Within PBEsol, monoclinic TiGe3O8 [P2, no. 3] is found to have a mean distance from Ge to its 6 nearest neighbours of 1.908 Å and a mean distance from Ti to its 6 nearest neighbours of 1.957 Å.
Within PBE, orthorhombic HfSnGeSiO8 [Pmmm, no. 47] (remark: doubtful: the cells may differ in a second way, such as a distortion that only some of them made, so their differences needn't come from the stated change) is found to have a mean distance from Ge to its 6 nearest neighbours of 1.975 Å and a mean distance from Hf to its 6 nearest neighbours of 2.034 Å.
Within LDA, orthorhombic SiGe3O8 [Immm, no. 71] is found to have a mean distance from Ge to its 6 nearest neighbours of 1.874 Å.
PtPdNi2Si3Ge [Pm] was studied in PBEsol, where its mean distance from Ge to its 6 nearest neighbours equals 2.502 Å and its mean distance from Si to its 6 nearest neighbours equals 2.420 Å.
Within r2SCAN, monoclinic Zn2Mg2SiGeS8 [C2/m, no. 12] is found to have a mean distance from Ge to its 6 nearest neighbours of 2.439 Å and a mean distance from Si to its 6 nearest neighbours of 2.357 Å.
monoclinic hafnium germanate [P2/c, no. 13] was studied in PBE, where its mean distance from Ge to its 6 nearest neighbours equals 1.947 Å.
Within PBEsol, orthorhombic Sn3GeO8 [Immm, no. 71] is found to have a mean distance from Ge to its 6 nearest neighbours of 1.937 Å.
Mg2SiGeO6 [Cm] was studied in PBE, where its mean distance from Ge to its 6 nearest neighbours equals 1.940 Å and its mean distance from Si to its 6 nearest neighbours equals 1.860 Å.